Calculated properties

When Mo3Te2Se4 (No. 156) is calculated with r2SCAN+rVV10, the energy above the convex hull is 37 meV atom⁻¹, the cohesive energy per atom is 4.33 eV atom⁻¹, the density ρ is 6.92 g/cm³ and the ΔHf (incl. SOC) is -0.563 eV atom⁻¹. We ran r²SCAN on calcium carbide-III (No. 12) and found that its energy above the convex hull is 90 meV atom⁻¹, its cohesive energy per atom is 5.91 eV atom⁻¹ and its density ρ is 2.20 g/cm³. Measurements on it find a density of 2.17 g/cm³ (III, X-ray density).